We ran r2SCAN meta-GGA on Sr5BiNi2O10 (#139) and found that its μ_Ni is 0.66 Bohr magnetons. When BaSrCoF6 (#163) is calculated with r²SCAN+U, the μ_Co is 2.66 Bohr magnetons. Experiment gives YNiO3 (monoclinic perovskite, P21/c) an ordered moment of 1.4 μB (for Ni, Ni2+ site of charge-disproportionated structure). When YNiO3 (yttrium nickelate) (#62) is calculated with r²SCAN+U, the μ_Ni is 1.15 Bohr magnetons. When GeV4Te8 (F-43m) is calculated with r²SCAN+rVV10, the μ_Ge is 0.04 Bohr magnetons and the μ_V is 1.96 Bohr magnetons.